First-principles data

DFT (r2SCAN) gives RuIr2Sn7 in Fmm2 a mean Bader basin volume (Ru) of 19.2 Å³, a mean Bader basin volume (Ir) of 22.5 Å³ and a mean Bader basin volume (Sn) of 20.6 Å³.
DFT (r2SCAN) predicts that LaBiCu2O2S2 in P4mm, No. 99 has a mean Bader basin volume (La) of 18.6 Å³, a mean Bader basin volume (Bi) of 18.9 Å³, a mean Bader basin volume (Cu) of 12.5 Å³, a mean Bader basin volume (O) of 12.5 Å³ and a mean Bader basin volume (S) of 22.3 Å³.
DFT (r2SCAN) predicts that the V-Pd compound VPd5 in Amm2, No. 38 has a mean Bader basin volume (V) of 10.2 Å³ and a mean Bader basin volume (Pd) of 15.6 Å³.
r²SCAN+rVV10 gives B2 KBr a mean Bader basin volume (K) of 21.2 Å³ and a mean Bader basin volume (Br) of 39.5 Å³.
DFT (r2SCAN) gives Zr2CoAu in P4/mmm a mean Bader basin volume (Zr) of 14.9 Å³, a mean Bader basin volume (Co) of 18.8 Å³ and a mean Bader basin volume (Au) of 24.6 Å³.
r²SCAN+rVV10 predicts that K3BSe3 in C2/c, No. 15 has a mean Bader basin volume (K) of 22.7 Å³, a mean Bader basin volume (B) of 9.0 Å³ and a mean Bader basin volume (Se) of 43.9 Å³.
DFT (r2SCAN) predicts that SrPd2In3 in C2/m has a mean Bader basin volume (Sr) of 20.2 Å³, a mean Bader basin volume (Pd) of 25.0 Å³ and a mean Bader basin volume (In) of 23.2 Å³.
DFT (r2SCAN) gives Na5InO4 in Pmmn a mean Bader basin volume (Na) of 9.4 Å³, a mean Bader basin volume (In) of 17.2 Å³ and a mean Bader basin volume (O) of 22.0 Å³.
DFT (r2SCAN) gives the Ta-Au compound Ta2Au in Fmmm, No. 69 a mean Bader basin volume (Ta) of 16.4 Å³ and a mean Bader basin volume (Au) of 19.9 Å³.
DFT (r2SCAN) predicts that Hf2CoIr2CuGa2 in P-4m2, No. 115 has a mean Bader basin volume (Hf) of 12.2 Å³, a mean Bader basin volume (Co) of 13.1 Å³, a mean Bader basin volume (Ir) of 22.0 Å³, a mean Bader basin volume (Cu) of 13.1 Å³ and a mean Bader basin volume (Ga) of 13.0 Å³.
DFT (r2SCAN) gives Gd2TiO5 in P21/c a mean Bader basin volume (Gd) of 14.6 Å³, a mean Bader basin volume (Ti) of 8.6 Å³ and a mean Bader basin volume (O) of 15.5 Å³.
DFT (r2SCAN) predicts that the W-Cr compound W3Cr in Fm-3m, No. 225 has a mean Bader basin volume (W) of 16.3 Å³ and a mean Bader basin volume (Cr) of 10.8 Å³.
DFT (r2SCAN) gives BaMnPoO6 in P312, No. 149 a mean Bader basin volume (Ba) of 26.0 Å³, a mean Bader basin volume (Mn) of 6.7 Å³, a mean Bader basin volume (Po) of 12.3 Å³ and a mean Bader basin volume (O) of 15.6 Å³.
DFT (r2SCAN) gives the Fe-Ni-Rh compound Fe2Ni3Rh3 in Pmmm, No. 47 a mean Bader basin volume (Fe) of 10.1 Å³, a mean Bader basin volume (Ni) of 11.1 Å³ and a mean Bader basin volume (Rh) of 15.1 Å³.
r²SCAN+rVV10 gives the potassium samarium selenide KSmSe2 in R-3m, No. 166 a mean Bader basin volume (K) of 21.3 Å³, a mean Bader basin volume (Sm) of 18.7 Å³ and a mean Bader basin volume (Se) of 39.2 Å³.
DFT (r2SCAN) predicts that the La-Ru-Au compound La6RuAu5 in Immm, No. 71 has a mean Bader basin volume (La) of 22.3 Å³, a mean Bader basin volume (Ru) of 28.3 Å³ and a mean Bader basin volume (Au) of 29.8 Å³.
r²SCAN+rVV10 gives C20H14N4O4 in P-1 a mean Bader basin volume (C) of 10.0 Å³, a mean Bader basin volume (H) of 6.2 Å³, a mean Bader basin volume (O) of 16.9 Å³ and a mean Bader basin volume (N) of 11.6 Å³.
DFT (r2SCAN) predicts that the Sc-Ru-In compound Sc5Ru4In in P4/mmm, No. 123 has a mean Bader basin volume (Sc) of 10.5 Å³, a mean Bader basin volume (Ru) of 23.5 Å³ and a mean Bader basin volume (In) of 28.5 Å³.
DFT (r2SCAN) gives Ba3PdSn2O9 in P-3m1 a mean Bader basin volume (Ba) of 21.3 Å³, a mean Bader basin volume (Pd) of 10.8 Å³, a mean Bader basin volume (Sn) of 9.4 Å³ and a mean Bader basin volume (O) of 12.5 Å³.
DFT (r2SCAN) predicts that CaY2CuAu2In3 in Amm2, No. 38 has a mean Bader basin volume (Ca) of 13.6 Å³, a mean Bader basin volume (Y) of 16.1 Å³, a mean Bader basin volume (Cu) of 18.4 Å³, a mean Bader basin volume (Au) of 30.4 Å³ and a mean Bader basin volume (In) of 25.1 Å³.
r²SCAN+rVV10 gives the potassium cadmium actinium chloride KCdAcCl6 in P-31c, No. 163 a mean Bader basin volume (K) of 21.6 Å³, a mean Bader basin volume (Cd) of 15.8 Å³, a mean Bader basin volume (Ac) of 24.9 Å³ and a mean Bader basin volume (Cl) of 36.1 Å³.
r²SCAN+rVV10 predicts that La4SiTe3 in I4/mmm, No. 139 has a mean Bader basin volume (La) of 24.6 Å³, a mean Bader basin volume (Si) of 39.8 Å³ and a mean Bader basin volume (Te) of 42.0 Å³.
r²SCAN+rVV10 gives C12H10HgSe2 in P21/c a mean Bader basin volume (Hg) of 28.3 Å³, a mean Bader basin volume (C) of 11.0 Å³, a mean Bader basin volume (H) of 6.3 Å³ and a mean Bader basin volume (Se) of 31.2 Å³.
DFT (r2SCAN) gives the scandium indium nitride Sc2InN in Cmcm, No. 63 a mean Bader basin volume (Sc) of 11.7 Å³, a mean Bader basin volume (In) of 29.1 Å³ and a mean Bader basin volume (N) of 15.1 Å³.
DFT (r2SCAN) predicts that the La-Mg compound La2Mg7 in R-3m, No. 166 has a mean Bader basin volume (La) of 31.6 Å³ and a mean Bader basin volume (Mg) of 25.0 Å³.
r²SCAN+rVV10 predicts that the lanthanum tin antimonide La3SnSb2 in Immm, No. 71 has a mean Bader basin volume (La) of 25.1 Å³, a mean Bader basin volume (Sn) of 45.0 Å³ and a mean Bader basin volume (Sb) of 44.5 Å³.
DFT (r2SCAN) gives the Ca-Ta-Ir compound CaTaIr2 in P4/mmm, No. 123 a mean Bader basin volume (Ca) of 12.9 Å³, a mean Bader basin volume (Ta) of 11.8 Å³ and a mean Bader basin volume (Ir) of 24.3 Å³.
DFT (r2SCAN) gives Zr3Fe7ZnAl in R3m a mean Bader basin volume (Zr) of 14.5 Å³, a mean Bader basin volume (Fe) of 14.5 Å³, a mean Bader basin volume (Zn) of 14.9 Å³ and a mean Bader basin volume (Al) of 12.7 Å³.
DFT (r2SCAN) gives Ta5W4 in I4/mmm a mean Bader basin volume (Ta) of 15.8 Å³ and a mean Bader basin volume (W) of 18.5 Å³.
r²SCAN+U predicts that PbCuCo2F8 in Cmmm has a mean Bader basin volume (Pb) of 20.9 Å³, a mean Bader basin volume (Cu) of 9.2 Å³, a mean Bader basin volume (Co) of 9.9 Å³ and a mean Bader basin volume (F) of 14.2 Å³.
DFT (r2SCAN) gives Gd4BC2Br3 in P21/m, No. 11 a mean Bader basin volume (Gd) of 17.3 Å³, a mean Bader basin volume (B) of 10.4 Å³, a mean Bader basin volume (C) of 18.0 Å³ and a mean Bader basin volume (Br) of 32.8 Å³.
DFT (r2SCAN) gives the cesium rubidium neptunium oxide Cs3Rb2NpO6 in C2/m, No. 12 a mean Bader basin volume (Cs) of 34.0 Å³, a mean Bader basin volume (Rb) of 25.6 Å³, a mean Bader basin volume (Np) of 13.4 Å³ and a mean Bader basin volume (O) of 16.5 Å³.